{"formula": "bare Co(0001)", "case": "surface Co atom (bonded to H and 9 Co; level with the adsorbate-free surface's top heavy atom; one of 2 alike) beside reacted H2 (split into 2 × H (on Co)), coverage 1.19 per nm²", "xc": "RPBE ΔSCF on r2SCAN+rVV10 geometries", "remark": "other products may be lower; about the mean of a spin-split line", "Co 2p3/2 BE shift from the substrate signal [eV]": -0.09}